First-principles data

We ran ωB97M-V//ωB97X-D3(BJ) on gaseous NHiPr (name: isopropylaminyl radical) and found that its adiabatic electron affinity is 0.69 eV.
We ran HSE06 on r2SCAN+rVV10 geometries on monoclinic (P21/c) Hf$_{0.5}$Zr$_{0.5}$O$_2$ where Y and Ga occupy 3.12% and 3.12% of the cation sites and compensating vacancies occupy 1.56% of the O sites (relaxed lattice parameters and positions (zero stress), one Hf$_{15}$Zr$_{15}$YGaO$_{63}$ SQS, no configurational averaging) (remark: not checked against measurements) and found that its relative energy with respect to the ferroelectric Pca2_1 phase is -59.5 meV per formula unit.
When a Cl atom (in Cl5Ta; bonded to Ta, and to Si of the surface) of reacted TaCl5 (inserted into a surface Si-O bond) on dehydrated amorphous SiO$_2$ with strained, exposed Si sites and 1.4 free OH/nm² (θ = 0.69 nm⁻²) is calculated with HSE06 ΔSCF on r2SCAN+rVV10 geometries (remark: its lab check passed, but had no case like this; one small patch, and a learned potential made the glass; the surface is metastable, as it has a lower form; other products may be lower), the Cl 2p3/2 XPS peak position on a binding-energy scale zeroed at the adsorbate-free surface's vacuum level and calibrated with one measured line is 206.18 eV.
When the aqueous cleavage of the Si-O bond of SiF2-O in the ring SiF2O(SiH2O)3 (a cluster model of SiO2) by HF with H3O⁺ (3 additional explicit water molecules, 1 M preassociated etchant, associative pathway) is calculated with ωB97M-V/SMD//B3LYP-D4 (remark: this method missed its lab check; in ωB97M-V/SMD it lies below a neighboring minimum, so is no barrier from that side), the G(TS2) − G(separated reactants) for H transfer at 25 °C is 45.7 kJ mol⁻¹ and the relative Gibbs energy of TS3 (Si-O scission, 25 °C, separated reactants = 0) is 41.4 kJ mol⁻¹.
When an adlayer of CN on Si-terminated NiSi2(111) (1.15 nm² cell) is calculated with r2SCAN+rVV10//rev-vdW-DF2 (remark: not checked against measurements; the surface itself rearranges; at best metastable in rev-vdW-DF2; lies above a mixture of thinner and denser layers in rev-vdW-DF2; may be far too high, as forms that rebuild the surface were set aside), the average formation energy ΔE$_{form}$ per adsorbed species at 13.0 adsorbates/nm², with gaseous CH$_4$, NH$_3$ and H$_2$ as references is 3.39 eV and the average formation energy ΔE$_{form}$ per adsorbed species at 13.9 adsorbates/nm², with gaseous CH$_4$, NH$_3$ and H$_2$ as references is 3.39 eV.
We ran PBEsol on a rutile-type TiO$_2$–SiO$_2$ superlattice with (110) interfaces (3 and 1 cation planes in turn, stress-free, space group Pmma) (remark: not checked against measurements; functionals give different space groups) and found that its lowest zone-center optical phonon frequency of the 48-atom cell without LO-TO splitting is 27 cm⁻¹ and its Gamma-point frequency of the top optical branch (48-atom cell, nonanalytic term omitted) is 840 cm⁻¹.
When Cl on C's site in 3C-SiC [F-43m] (in its lowest form at each charge) is calculated with DD-r2SCAN (remark: not checked against measurements), the transition level ε(3+/2+) measured from the VBM is 1.70 eV, the linear pressure coefficient of ε(+3/+2) − E$_{VBM}$ is 1 meV/GPa and the d(E$_C$ − E$_T$)/dp, +3/+2 level is -3 meV/GPa.
When ZnO (zinc oxide) [P6$_3$mc, #186] (wurtzite) is calculated with RPBE, the cell length a is 3.320 Å and the length of lattice vector c is 5.356 Å.
We ran ωB97X-D3(BJ) on gaseous Sn(NH2)⁺ (singlet, cation of: amidotin) and found that its zero-point vibrational energy is 0.654 eV.
When a zirconium vacancy (VZr) in HfZrO$_4$ (HZO) [Pc, #7] (total spin moment of 1 μB in the -3 charge state and 0 μB in the -4 charge state, with a metastable structure in the -4 charge state) is calculated with DD-r2SCAN + one-dimensional multiphonon theory with HSE06 coupling (remark: one charge is never the lowest (negative U); the host also self-traps holes; from an extrapolated curve; near or past the s-wave limit, so it only shows fast capture; depends on where the coupling is taken; such values missed their lab check badly, and real capture can be far faster), the σ$_p$(T = 300 K) for direct multiphonon capture of a hole at a defect of charge -4 is 7.1e-15 cm².
We ran HSE06-D3(BJ)//r2SCAN+rVV10 on the reaction ZrCl4 → ZrCl3* + Cl* on amorphous HfO$_2$ film surface with an areal OH density of 6.7/nm² (1.19 nm² supercell) (remark: not checked against measurements; one patch of a glass that a learned potential made) and found that its ΔE, separated reactants → adsorbed products is -2.52 eV.
We ran HSE06 on a Zr atom (bonded to 7 O at 1.99 to 2.53 Å; 1.1 Å into the orthorhombic Hf0.5Zr0.5O2 from the interface) in a stack of orthorhombic-phase (100) Hf$_{0.5}$Zr$_{0.5}$O$_2$ on top of a-Al$_2$O$_3$ (remark: one small model of the interface; the alloy is an ordered stand-in) and found that its ground-state intrinsic atomic orbital (IAO) charge on the zirconium atom is 1.66 e.